Simulation summary

r2SCAN predicts that a Zn atom (bonded to 5 O; 3.61 Å from the defect) at interstitial H (charge -1; as H on metal; nearest metals In at 1.8 Å, In at 2.9 Å, Zn at 3.3 Å, In at 3.4 Å and Zn at 3.5 Å) in low-density amorphous InGaZnO₄ (5.24 g/cm³) (remark: such values missed their lab check; a learned potential made the glass; usually not the lowest form at this charge) has a quadrupole coupling C_Q of ⁶⁷Zn of 24.2 MHz and a field-gradient asymmetry η of 0.07.